First-principles data

| Crystal | Symmetry | Method | Remark | Result |
|---|---|---|---|---|
| AlZrMoS5 | R3m, no. 160 | r2SCAN+rVV10 | the magnetic order is undecided | largest atomic moment 0.19 μB; magnetisation 0.02 T; size of the spin polarisation at Fermi level 33 %; lead of parallel spins over the best other order 0.0 meV per magnetic atom |
| Y2BiSe | P63/mmc, no. 194 | r2SCAN meta-GGA | - | shear modulus 42 GPa; Young's modulus 105 GPa |
| MnFe2IrO6 | Ibca, no. 73 | HSE06 hybrid DFT | - | energy of formation -1.5 eV/atom |
| CuFeSc2O6 | Pmmn, no. 59 | r2SCAN+U | - | energy of formation -2.5 eV/atom |
| Y2Zr2O2N2I3F | C2/m | r2SCAN+rVV10 | - | shear modulus 26 GPa; Young's modulus 65 GPa |
| YTh2O2Se3 | I4/mmm, no. 139 | r2SCAN meta-GGA | - | density 7.79 g/cm³; energy above competing phases 34 meV/atom; cohesive energy 6.55 eV/atom; states at Fermi level 0.29 per eV per atom |
| Pd7Pt6Cu19 | R-3m, no. 166 | r2SCAN meta-GGA | - | shear modulus 63 GPa; Young's modulus 169 GPa |
| Ga5BiP4 | Pmn21, no. 31 | r2SCAN+rVV10 | - | calculated band gap 0.0 eV |
| La2YCuO5 | P21/m, no. 11 | r2SCAN meta-GGA | - | density 5.79 g/cm³; energy above competing phases 125 meV/atom; cohesive energy 6.44 eV/atom |
| RuIrO3 | Pm, no. 6 | r2SCAN meta-GGA | - | volume 11 Å³/atom |
| CuMnRhO4 | Imma, no. 74 | HSE06 hybrid DFT | - | calculated band gap 0.7 eV |
| BaTa2Se4 | Pmm2 | r2SCAN+rVV10 | - | net moment 0.0 μB/atom |